Calculated properties

InPbClI2 (Cmcm), 2D sheet, 2 layers / r²SCAN+rVV10 / cleaving energy 0.39 J/m2
SrAu3Sn3 (Pmmn), neutral Au vacancy defect (Vac_Au) (6-fold site), 28-atom cell, from the pure elements / r2SCAN / formation energy E_f 0.66 eV
(11-20)-oriented Rb4SSe surface (R-3m), 5.5 Å film / HSE06 / mean nearest-neighbour (NN) spacing 3.260 Å / slab thickness d between the centres of the outermost atoms 2.986 Å / minimum distance between any two atoms 3.218 Å
MoWCrPdN (Pmmm) / HSE06 / calculated band gap 0.00 eV